{"formula": "elementary step Al(CH3)3Cl* → Al(CH3)3* + Cl* at the Al/Ir-terminated (110) surface of IrAl", "xc": "harmonic transition-state theory on r2SCAN+rVV10//rev-vdW-DF2", "remark": "the same calculation in rev-vdW-DF2 missed its lab check on barriers; a bond is so stretched that an adsorbate may be little more than its pieces; further bonds break past the saddle", "log10 of the backward rate constant in site⁻¹ s⁻¹ at 300 °C and unit coverages": 6.1}
{"formula": "the reaction Al(CH3)3Cl* + WCl4* → Al(CH3)2Cl* + W(CH3)Cl4* on W(110)", "xc": "harmonic transition-state theory on r2SCAN+rVV10//rev-vdW-DF2", "remark": "the same calculation in rev-vdW-DF2 missed its lab check on barriers; the barrier may be far too high, as the path may not begin at the reactant's lowest pose; the path may not begin at the reactant's pose; only an estimate, as no saddle converged", "log10 of the backward rate constant in site⁻¹ s⁻¹ at 300 °C and unit coverages": 0.6}
{"formula": "reaction Al(C2H5)3* + RuCl4* → Al(C2H5)3Cl* + RuCl3* on the Al-terminated RuAl(100) surface", "xc": "harmonic transition-state theory on r2SCAN+rVV10//rev-vdW-DF2", "remark": "the same calculation in rev-vdW-DF2 missed its lab check on barriers; a pose with a barely broken bond is lower; a bond is so stretched that an adsorbate may be little more than its pieces; close to its periodic image, so may depend on the cell's size; only an estimate, as no saddle converged", "log10 of the backward rate constant in site⁻¹ s⁻¹ at 300 °C and unit coverages": 9.3}
{"formula": "CH3OH + F → CH3O + HF reaction with all species adsorbed on Mo(111)", "xc": "harmonic transition-state theory on RPBE//rev-vdW-DF2", "log10 of the backward rate constant in site⁻¹ s⁻¹ at 300 °C and unit coverages": 11.7}
{"formula": "Al(CH3CH(CH2)CH3)2Cl* → Al(CH3CH(CH2)CH3)Cl* + CH3CH(CH2)CH3* on the Al-terminated Al3Ta(110) surface", "xc": "harmonic transition-state theory on r2SCAN+rVV10//rev-vdW-DF2", "remark": "the same calculation in rev-vdW-DF2 missed its lab check on barriers", "log10 of the backward rate constant in site⁻¹ s⁻¹ at 300 °C and unit coverages": 12.4, "common logarithm of the reaction probability per molecule striking the surface from the gas at 300 °C": 0.0}
{"formula": "surface step AlH3(N(CH3)3)* → AlH2(N(CH3)3)* + H* on the Rh(111) surface", "xc": "harmonic transition-state theory on optB88-vdW//rev-vdW-DF2", "remark": "the same calculation in rev-vdW-DF2 missed its lab check on barriers; it probably has a faster way to split", "log10 of the backward rate constant in site⁻¹ s⁻¹ at 300 °C and unit coverages": 12.4, "common logarithm of the reaction probability per molecule striking the surface from the gas at 300 °C": 0.0}
{"formula": "H2_ad → 2 H_ad on Ru(0001) with a preadsorbed H layer of 13.8 atoms nm⁻²", "case": "surface cell area 1.02 nm²", "xc": "harmonic transition-state theory on r2SCAN+rVV10//rev-vdW-DF2", "remark": "the same calculation in rev-vdW-DF2 missed its lab check on clean surfaces' barriers", "log10 of the backward rate constant in site⁻¹ s⁻¹ at 300 °C and unit coverages": 6.6, "log10 of the reactive sticking probability at 300 °C, assuming no blocking by the layer": 0.0}
{"formula": "the reaction SiH3N(C(CH3)(NCH3))(CH3)* → SiH2N(C(CH3)(NCH3))(CH3)* + H* on Ir(111)", "xc": "harmonic transition-state theory on RPBE//rev-vdW-DF2", "remark": "it probably has a faster way to split; no saddle, as the path falls straight to the products; a reactant or product has no intact minimum; further bonds break past the saddle", "log10 of the backward rate constant in site⁻¹ s⁻¹ at 300 °C and unit coverages": 13.1}
{"formula": "reaction Mo(N(CH3)2)(NH3)* → Mo(N(CH3)2)* + NH3* on Mo/N-terminated β-Mo2N(001)", "xc": "harmonic transition-state theory on rev-vdW-DF2", "remark": "this method missed its lab check on barriers; the program warned about an electronic state", "log10 of the backward rate constant in site⁻¹ s⁻¹ at 300 °C and unit coverages": 7.3}
{"formula": "reaction H2* + I* → HI* + H* on Si-terminated hexagonal MoSi2(10-11)", "xc": "harmonic transition-state theory on rev-vdW-DF2", "remark": "this method missed its lab check on barriers; DFT didn't follow the whole path", "log10 of the backward rate constant in site⁻¹ s⁻¹ at 300 °C and unit coverages": 9.8}
{"formula": "CNH* → CN* + H* on the Si-terminated tetragonal WSi2(112) surface", "xc": "harmonic transition-state theory on optB88-vdW//rev-vdW-DF2", "remark": "the same calculation in rev-vdW-DF2 missed its lab check on barriers", "log10 of the backward rate constant in site⁻¹ s⁻¹ at 300 °C and unit coverages": 0.4}
{"formula": "the reaction Al(CH3)3* + TiCl4* → Al(CH3)3Cl* + TiCl3* on Al-terminated γ-TiAl(110)", "xc": "harmonic transition-state theory on r2SCAN+rVV10//rev-vdW-DF2", "remark": "the same calculation in rev-vdW-DF2 missed its lab check on barriers; the energy of spin polarization is rev-vdW-DF2's; only an estimate, as no saddle converged; the slab's lower magnetic state isn't used; further bonds break past the saddle", "log10 of the backward rate constant in site⁻¹ s⁻¹ at 300 °C and unit coverages": 5.1}
{"formula": "SiH3I* → SiH2I* + H* on the Si-terminated NiSi2(111) surface", "xc": "harmonic transition-state theory on RPBE//rev-vdW-DF2", "log10 of the backward rate constant in site⁻¹ s⁻¹ at 300 °C and unit coverages": 2.0, "common logarithm of the reaction probability per molecule striking the surface from the gas at 300 °C": -9.9}
{"formula": "surface reaction SiH3N(C(CH3)(NCH(CH3)2))(CH(CH3)2)(ads) → SiH2N(C(CH3)(NCH(CH3)2))(CH(CH3)2)(ads) + H(ads) on CoSi2(111) (Si termination)", "xc": "harmonic transition-state theory on RPBE//rev-vdW-DF2", "log10 of the backward rate constant in site⁻¹ s⁻¹ at 300 °C and unit coverages": -4.7, "common logarithm of the reaction probability per molecule striking the surface from the gas at 300 °C": -19.9}
{"formula": "reaction TiCp2* → Ti(Cp)* + (Cp)* on Al-terminated Al3Ti(110)", "xc": "harmonic transition-state theory on r2SCAN+rVV10//rev-vdW-DF2", "remark": "the same calculation in rev-vdW-DF2 missed its lab check on barriers", "log10 of the backward rate constant in site⁻¹ s⁻¹ at 300 °C and unit coverages": 6.2}
{"formula": "formation of CCCC* and C2* from open-chain C6* on NiSi(111) terminated with both Ni and Si atoms", "case": "chain-C6: a chain of bare carbon atoms", "xc": "harmonic transition-state theory on optB88-vdW//rev-vdW-DF2", "remark": "the same calculation in rev-vdW-DF2 missed its lab check on barriers; the saddle has no imaginary mode on a rigid slab; the barrier may be too low, as DFT didn't follow the whole path", "log10 of the backward rate constant in site⁻¹ s⁻¹ at 300 °C and unit coverages": -0.9}
{"formula": "the reaction cyclo[CH2CH2CH2CHCH]* → cyclo[CH2CH2CHCHCH]* + H* on Si-terminated C54-TiSi2(111)", "xc": "harmonic transition-state theory on RPBE//rev-vdW-DF2", "log10 of the backward rate constant in site⁻¹ s⁻¹ at 300 °C and unit coverages": 7.1, "common logarithm of the reaction probability per molecule striking the surface from the gas at 300 °C": -15.2}
{"formula": "the reaction H2O* + O* → 2 OH* on Si-terminated MnP-type RhSi(011) (axes b < a < c)", "xc": "harmonic transition-state theory on RPBE//rev-vdW-DF2", "remark": "the barrier may be too low, as DFT didn't follow the whole path", "log10 of the backward rate constant in site⁻¹ s⁻¹ at 300 °C and unit coverages": -5.1}
{"formula": "the reaction SiH3N(C(CH3)(NCH3))(CH3)* → SiH2N(C(CH3)(NCH3))(CH3)* + H* on Co(0001)", "xc": "harmonic transition-state theory on rev-vdW-DF2", "remark": "this method missed its lab check on barriers; it probably has a faster way to split; only an estimate, as no saddle converged; a reactant or product has no intact minimum", "log10 of the backward rate constant in site⁻¹ s⁻¹ at 300 °C and unit coverages": -8.2}
{"formula": "conversion of Al(N(CH3)2)3* and CoCl2* into Al(N(CH3)2)3Cl* and CoCl* on aluminum/cobalt-terminated CoAl(110)", "xc": "harmonic transition-state theory on r2SCAN+rVV10//rev-vdW-DF2", "remark": "the same calculation in rev-vdW-DF2 missed its lab check on barriers; the energy of spin polarization is rev-vdW-DF2's; the program warned about an electronic state; may be too high, as its change with spin is borrowed; the barrier may be far too high, as the path may not begin at the reactant's lowest pose; the slab's lower magnetic state isn't used", "log10 of the backward rate constant in site⁻¹ s⁻¹ at 300 °C and unit coverages": 2.6}
{"formula": "the reaction SiBr3I* → SiBr2I* + Br* on Si-terminated NbSi2(10-12)", "xc": "harmonic transition-state theory on RPBE//rev-vdW-DF2", "remark": "only an estimate, as no saddle converged", "log10 of the backward rate constant in site⁻¹ s⁻¹ at 300 °C and unit coverages": -2.1, "common logarithm of the reaction probability per molecule striking the surface from the gas at 300 °C": -12.1}
{"formula": "the reaction NiCl* → Ni* + Cl* on Al/Ni-terminated NiAl(110) precovered with 6.4 CH per nm²", "case": "0.94 nm² cell", "xc": "harmonic transition-state theory on rev-vdW-DF2", "remark": "this method missed its lab check on clean surfaces' barriers; the layer rearranges into a lower form than its reference; the surface itself rearranges; the layer has a lower arrangement that the search missed; counts from the reactant's rearranged layer", "log10 of the backward rate constant in site⁻¹ s⁻¹ at 300 °C and unit coverages": 8.3}
{"formula": "the reaction SiH3SiH2SiH2* → SiH2SiH2* + SiH3* on Ni-terminated δ-Ni2Si(100) (axes b < a < c)", "xc": "harmonic transition-state theory on rev-vdW-DF2", "remark": "this method missed its lab check on barriers; an earlier saddle may be higher", "log10 of the backward rate constant in site⁻¹ s⁻¹ at 300 °C and unit coverages": 6.2}
{"formula": "the reaction CHNH* → CH* + NH* on Si-terminated TaSi2(10-12)", "xc": "harmonic transition-state theory on r2SCAN+rVV10//rev-vdW-DF2", "remark": "the same calculation in rev-vdW-DF2 missed its lab check on barriers; the surface itself rearranges", "log10 of the backward rate constant in site⁻¹ s⁻¹ at 300 °C and unit coverages": -3.8}
{"formula": "reaction Cu(P(CH3)3)(acac)* → Cu(P(CH3)3)* + acac* on Cu(111)", "case": "acac: acetylacetonate", "xc": "harmonic transition-state theory on RPBE//rev-vdW-DF2", "log10 of the backward rate constant in site⁻¹ s⁻¹ at 300 °C and unit coverages": 9.9, "common logarithm of the reaction probability per molecule striking the surface from the gas at 300 °C": -11.1}